At the r2SCAN+rVV10 level, MoO2Cl2 on bare TiO2 anatase (101) (coverage 0.86 per nm², intact) (remark: partly dissociated, with a bond stretched by over 18%) shows a shortest bond from adsorbate Cl to surface Ti of 2.46 Å, a shortest bond from adsorbate O to surface Ti of 2.17 Å, a shortest bond from adsorbate Mo to surface O of 1.91 Å, a maximum change in Mo–Cl bond length upon adsorption of 0.454 Å and a maximum change in Mo–O bond length upon adsorption of 0.073 Å.

According to r2SCAN+rVV10, BCl3 on an initially clean (100) surface of TiN (coverage 0.86 per nm², intact) has a shortest bond from adsorbate Cl to surface Ti of 2.49 Å, a shortest bond from adsorbate B to surface N of 1.47 Å and a maximum change in B–Cl bond length upon adsorption of 0.246 Å.